NEVPT2 predicts that RbScF4 in Cmcm has an energy of the ⁴T2 crystal-field band of trivalent chromium of 1.75 eV and a position of the Cr³⁺ ⁴T_1(⁴F) absorption band of 2.87 eV.